First-principles data

crystal, space group, case, functional, enthalpy of formation [eV atom⁻¹], lab value
Cu4ZrS4, "I-42m, No. 121", -, r2SCAN+rVV10, -0.69, -
Mn2NH, "P-3m1, No. 164", -, r2SCAN, -0.30, -
Pt2Ga, "Fm-3m, No. 225", -, r2SCAN, -0.56, -
BaPdP, "P6_3/mmc, No. 194", -, r2SCAN, -1.07, -
ReAlSi, "Cmcm, No. 63", -, r2SCAN, -0.47, -
Sn2I3Br, "R-3m, No. 166", -, r2SCAN+rVV10, -0.58, -
Ag2ZnI4, I-4, -, r2SCAN+rVV10, -0.44, -
LuHfSbTe, "R3m, No. 160", -, PBEsol, -0.72, -
InGaN2, "Pna2_1, No. 33", -, r2SCAN, -0.36, -
YSiTe3, "R-3, No. 148", -, optB86b-vdW, -0.76, -
K2ZrSnTe4, C2/c, -, r2SCAN+rVV10, -0.93, -
Sc2MoC2N, "P6_3/mmc, No. 194", -, r2SCAN, -1.02, -
AcPd3, "R-3m, No. 166", -, r2SCAN, -0.75, -
La3Th5P8, "R-3m, No. 166", -, r2SCAN, -1.79, -
FeOsAu3Al3, "P4mm, No. 99", -, r2SCAN, -0.29, -
Li2S, "P4/nmm, No. 129", -, r2SCAN, -1.42, Li2S (Fm-3m): formation enthalpy = -446.6 kJ/mol (298 K)
Pb2Si2PoO8, "C2/m, No. 12", -, r2SCAN+rVV10, -2.06, -
MgPd2Sn2, P-3m1, -, PBEsol, -0.58, -
KBa2Au3, "P-3m1, No. 164", -, r2SCAN, -0.63, -
Zr5Ga3, I4/mcm, -, PBE, -0.47, -
BaPdBi2, "P4/nmm, No. 129", -, r2SCAN+rVV10, -0.67, -
Na2BeI4, Fd-3m, -, r2SCAN+rVV10, -1.06, -
LaBC, "C2/m, No. 12", -, r2SCAN+rVV10, -0.46, -
Hf2TiSb, I-4, no spin, r2SCAN, -0.43, -